Within DFT-LDA, GaMgPt in P-6m2, No. 187 is found to have a formation energy of -0.65 eV/atom. Within r2SCAN+D3(BJ)-ATM, Lu<sub>2</sub>SeSi in R-3m, No. 166 is found to have a formation energy of -1.41 eV/atom.